DFT results

LiTlSSe in I212121 by DFT (PBEsol) → enthalpy of formation -0.6 eV per atom
ZrHf4S9Se in P3m1, no. 156, Hf_i (q = 0), 60 atoms per supercell by HSE06+D3(BJ) → computed largest eigenvalue gap in the neighborhood of the Fermi level 0.646 eV, computed HOMO-LUMO energy gap ΔEHL 0.000 eV
V3Ti2C4(001) surface in C2/m, no. 12, slab thickness = 12.7 Å by r2SCAN meta-GGA → mean NN distance 2.009 angstrom, z_max − z_min of the slab's atomic positions 11.15 angstrom, closest atom–atom distance 1.964 angstrom
Al3GaIn2Sb6 in Pmm2, no. 25 by MS1 → computed largest eigenvalue gap in the neighborhood of the Fermi level 0.675 eV, computed HOMO-LUMO energy gap ΔEHL 0.675 eV
AlPtCa(100) surface in P4/nmm, no. 129, slab thickness = 10.5 Å by HSE06 hybrid DFT → computed VBM–CBM gap 0.0 eV
Cd6S2SeTe3 in Cm, no. 8, Cu_i (q = 0), 36-atom simulation cell, with respect to the elemental phases by DFT (PBEsol) → E_form 1.6 eV
Pt2PuSi2 in P4/nmm, no. 129 by DFT (PBEsol) (remark: not the ground state) → mean density of states in a window of roughly ±0.2 eV centred on EF 2.207 states/eV per atom, spin polarization ratio near the Fermi energy 76.67 %, largest local spin magnetic moment μ_spin 4.937 μ_B
Cu2MgCa2 in P-3m1, no. 164, Vac_Ca (q = 0), 30 atoms per supercell by r2SCAN meta-GGA → mean density of states in a window of roughly ±0.4 eV centred on EF 0.607 states/eV per atom